According to r2SCAN+rVV10, a surface Ti atom (bonded to 5 O; 0.6 Å below the surface's top heavy atom; one of 9 alike) of clean (001)-oriented anatase-type TiO₂ surface (remark: the real surface's full reconstruction is left out) has a shortest bond length Ti-O of 1.74 Å and a longest bond length Ti-O of 2.20 Å.